formula & symmetry & case & theory & remark & result \\
\hline
MgCu3Zn2 & P63/mmc & (10-10) surface, 3.6 Å film & HSE03 & doubtful: it includes the strain energy of another functional's geometry & surface energy 1.23 J/m2 \\
VPtSe4 & - & tungsten-for-vanadium substitution in a sheet, 1 of 6 replaced & WC & doubtful & work function 4.78 eV \\
tetragonal V$_{2}$MnO$_{4}$ & I4$_{1}$/amd, no. 141 & Pb on the vanadium site (Pb$_{\mathrm{V}}$), substituted fraction x = 1/8 & r2SCAN-L & not the ground state & spin polarisation near the Fermi level 97.91 %; net spin moment of the cell 33 μB; largest spin moment on one atom 4.416 μB \\
AlCuAg & I4mm, no. 107 & - & LDA & doubtful: it includes the strain energy of another functional's geometry & energy of formation -0.13 eV/atom \\
Ba2CuZnO4 & P4/mmm & Al substituting for Cu, 1 in 4 & PBEsol & - & density of states within about 0.4 eV of the Fermi level 0.148 states/eV per atom \\
Ga$_{7}$P$_{3}$As$_{2}$Sb$_{2}$ & Cm, no. 8 & neutral interstitial F (F$_{\mathrm{i}}$), 42-atom simulation cell, with respect to the elemental phases & r2SCAN & - & defect formation energy -2.32 eV \\
alpha-strontium metasilicate & C2/c, no. 15 & In on the Si site (In$_{\mathrm{Si}}$) (site 1 of 2), substituted fraction x = 1/6 & HSE06 & doubtful: the k-mesh, or the interpolation on it, may be too coarse & computed gap between filled and empty levels 0.336 eV \\
GaPd$_{5}$Mg & P4/mmm, no. 123 & neutral Pd vacancy (V$_{\mathrm{Pd}}$) (11-fold site), 28-site supercell & HSE06 & - & density of states within about 0.4 eV of the Fermi level 0.283 states/eV per atom \\
Zn$_{2}$Au$_{2}$Sr(100) surface & P4/nmm, no. 129 & 4.5 Å slab & r2SCAN & - & work function 3.59 eV \\
In$_{4}$SrBaO$_{8}$ & Pm, no. 6 & - & HSE06 & - & mean distance from Ba to its 7 nearest neighbours 2.742 Å; mean distance from Sr to its 7 nearest neighbours 2.711 Å \\
Al$_{4}$AuPd(101) surface & P4/mmm, no. 123 & 13.7 Å slab & MACE-MPA-0 (machine-learned potential) & - & surface energy 0.94 J/m2 \\
Sn$_{3}$GeTe$_{4}$ & Amm2, no. 38 & - & revTPSS & doubtful: it includes the strain energy of another functional's geometry & energy of mixing from GeTe and SnTe in the I4/mmm structure 9.537 meV/atom \\
InY$_{4}$S$_{3}$ & I4/mmm, no. 139 & - & HSEsol & - & volume 22.6 Å³/atom \\
Zn$_{2}$AuBaSi & I4mm, no. 107 & - & optB88-vdW & - & density of states within about 0.4 eV of the Fermi level 0.376 states/eV per atom \\
GaCo$_{4}$ & I4/m, no. 87 & - & r2SCAN & - & net moment 1.35 μB/atom \\
Pb$_{3}$TeO$_{4}$I$_{2}$ & C2, no. 5 & neutral I antisite on the Pb site (I$_{\mathrm{Pb}}$) (site 2 of 3), 30-site supercell & r2SCAN & - & net spin moment of the cell 1 μB; largest spin moment on one atom 0.302 μB \\
Sn2Si2Ge3 & P1 & neutral Si vacancy (site 2 of 4), 42-atom cell, from the pure elements & LDA & doubtful: it includes the strain energy of another functional's geometry & defect formation energy 1.35 eV \\
Ga$_{2}$Au$_{8}$Sc(001) surface & C2/m, no. 12 & 13.0 Å slab & HISS & - & density of states within about 0.2 eV of the Fermi level 0.262 states/eV per atom \\
Zn$_{2}$Rh$_{3}$Mo(101) surface & P4/mmm, no. 123 & 10.9 Å slab & r2SCAN & - & surface energy 2.23 J/m2 \\
Co$_{9}$B$_{2}$Ge$_{4}$ & I$\bar{4}$2m, no. 121 & - & PBEsol+DMFT & - & largest lasting moment of a d shell in the paramagnet 0.283 μB; largest instantaneous moment of a d shell 1.427 μB \\
In$_{2}$SbSe & P4/mmm, no. 123 & Bi on the In site (Bi$_{\mathrm{In}}$) (next to 2 Sb and 4 Se), substituted fraction x = 1/16 & r2SCAN-L & doubtful: it includes the strain energy of another functional's geometry & substitution energy 0.49 eV \\
Fe$_{2}$NbBa$_{3}$O$_{9}$ & P$\bar{3}$m1, no. 164 & - & HSE06 & doubtful: the average over energy may be far from the value at the Fermi level itself, and can even change the other way & density of states within about 0.4 eV of the Fermi level 0.096 states/eV per atom; spin polarisation near the Fermi level 100 % \\
AlFeSi & I4mm, no. 107 & neutral Al vacancy (V$_{\mathrm{Al}}$), 27-site supercell & HSE06 & - & density of states within about 0.4 eV of the Fermi level 0.105 states/eV per atom; spin polarisation near the Fermi level 25.38 %; net spin moment of the cell 7.993 μB; largest spin moment on one atom 1.703 μB \\
Ta5NbRh2 & P-4m2 & neutral Ta vacancy (site 2 of 2), 32-atom cell, from the pure elements & PBEsol & - & defect formation energy 3.35 eV \\
CdSnPAs & I212121 & - & r2SCAN & - & volume 26.9 Å³/atom \\
GST124 & R3m, no. 160 & isolated sheet, number of layers: 1 & rev-vdW-DF2 & doubtful & ionization energy 5.30 eV \\
Zn2In2S5 & R3m & sheet, 2 layers & rev-vdW-DF2 & doubtful & work function 7.19 eV \\
Ag3Ga2AlSe6 & I-4 & - & PBEsol & - & energy of formation -0.47 eV/atom \\
Pt$_{4}$Co(10$\bar{1}$1) surface & R$\bar{3}$m, no. 166 & 7.1 Å slab & PBEsol & - & surface energy 2.23 J/m2 \\
Zn$_{3}$Zr & P6$_{3}$/mmc, no. 194 & W on the Zr site (W$_{\mathrm{Zr}}$), substituted fraction x = 1/6 & optB88-vdW & doubtful: it includes the strain energy of another functional's geometry & substitution energy 2.62 eV \\
AlNiSc$_{2}$ & Pmm2, no. 25 & neutral Sc vacancy (V$_{\mathrm{Sc}}$) (14-fold site), 32-site supercell & SG4 & - & density of states within about 0.4 eV of the Fermi level 0.701 states/eV per atom \\
Al$_{2}$ZnHf & P4/mmm, no. 123 & In on the Zn site (In$_{\mathrm{Zn}}$), substituted fraction x = 1/8 & HSE06 & - & density of states within about 0.4 eV of the Fermi level 0.214 states/eV per atom \\